Calculations on the Fe_Rh defect in RhRuZrMg (space group F-43m, no. 216) (1 out of 8) with GGA-PBEsol (remark: doubtful) yield a total spin moment per cell of 1.74 μB.
Calculations on the Ni_Cu defect in Cu2SrO4 (space group I41/a, no. 88) (1 out of 8) with HSE yield a substitutional energy of -1.3 eV.
Calculations on the Ge_In defect (site 2 of 2) in Al2In2BAs5 (space group R3m, no. 160) (1 out of 8) with GGA-PBEsol (remark: doubtful) yield a substitutional energy of 0.6 eV.
Calculations on the Tl_In defect in BiIn2Ti5 (space group I4/mmm, no. 139) (1 out of 8) with r²SCAN yield a substitutional energy of 0.6 eV.
Calculations on the Li_Pd defect (site 2 of 4) in Pd9Hf2Mg (space group P4/mmm, no. 123) (1 out of 18) with r²SCAN+SOC (remark: doubtful: it includes the strain energy of another functional's geometry) yield a substitutional energy of 0.5 eV.
Calculations on the (10-10) Al3PdCo2Zr3 surface (space group P-62m, no. 189) (slab thickness = 6.0 Å) with LDA (remark: doubtful: it includes the strain energy of another functional's geometry) yield a surface energy per unit area of 2.4 J/m².
Calculations on the C_Ge defect (next to 4 Si) in Sn3Ge2Si7 (space group Cm, no. 8) (1 out of 6) with r²SCAN+SOC yield a density of electronic states g(E) within roughly 0.4 eV on either side of the Fermi level of 0.117 states/eV per atom.
With GGA-PBEsol, we obtain for the V_Te⁰ defect (next to 2 Bi and 4 In) in BiIn3Te4 (space group I4/mmm, no. 139) (periodic cell with 32 atoms) a density of electronic states g(E) within roughly 0.4 eV on either side of the Fermi level of 0.415 states/eV per atom.